Computed values

copper (space group Fm-3m), adsorbed F* on the (100) facet, unreconstructed vicinal (9 -1 1) surface, steps along [011], terrace width 11.4 Å, one F atom per 7.6 Å of step length
functional: r2SCAN+rVV10 on rescaled PBEsol geometries
remark: not checked against measurements
step binding energy (most stable step site vs. most stable terrace site, positive if the step is favored): 0.25 eV
change in step energy per unit length on moving F from the terrace to the step: -33 meV/Å
dilute-limit Boltzmann estimate of log10(best step site occupancy/best terrace site occupancy) at 25 °C: 4.2
dilute-limit Boltzmann estimate of log10(best step site occupancy/best terrace site occupancy) at 200 °C: 2.6
dilute-limit Boltzmann estimate of log10(best step site occupancy/best terrace site occupancy) at 400 °C: 1.9

ruthenium metal (space group P63/mmc), adsorbed N* on the (0001) facet, non-reconstructed (01-19) stepped surface, terraces of average width 10.5 Å bounded alternately by A and B steps, for the densely packed B step with triangular microfacets, N line density 1/(8.1 Å) along the step
functional: r2SCAN+rVV10 on rescaled PBEsol geometries
remark: not checked against measurements
step binding energy (most stable step site vs. most stable terrace site, positive if the step is favored): -0.34 eV
change in step energy per unit length on moving N from the terrace to the step: 41 meV/Å
dilute-limit Boltzmann estimate of log10(best step site occupancy/best terrace site occupancy) at 25 °C: -5.7
dilute-limit Boltzmann estimate of log10(best step site occupancy/best terrace site occupancy) at 200 °C: -3.6
dilute-limit Boltzmann estimate of log10(best step site occupancy/best terrace site occupancy) at 400 °C: -2.5